When the Al0.5625In0.4375As/Ga0.6875In0.3125Sb interface on In0.875Al0.125As(110) is calculated with HSE06 + spin-orbit coupling, the conduction-band edge of the second layer above that of the first layer is 0.353 eV and the calculated Eg(first layer) is 1.03 eV.
When the InSb0.125As0.875/AlSb interface on AlAs0.25Sb0.75(001) is calculated with HSE06 + spin-orbit coupling, the conduction-band edge of the second layer above that of the first layer is 1.28 eV, the valence-band edge of the first layer above that of the second layer is -0.0776 eV, the calculated Eg(first layer) is 0.138 eV and the calculated Eg(second layer) is 1.34 eV.
When In0.75Ga0.25As0.6875P0.3125/In0.375Al0.625As0.75P0.25 on InP(001) is calculated with HSE06 + spin-orbit coupling, the conduction-band edge of the second layer above that of the first layer is 0.775 eV, the valence-band edge of the first layer above that of the second layer is 0.220 eV, the calculated Eg(first layer) is 0.756 eV and the calculated Eg(second layer) is 1.75 eV.
We ran a dielectric-dependent hybrid + spin-orbit coupling on the NaSb0.75Ta0.25O3/PbTiO3 interface on SrHf0.25Ti0.75O3(001) (remark: this method failed a lab check: barrier for electrons) and found that its conduction-band edge of the second layer above that of the first layer is 0.164 eV.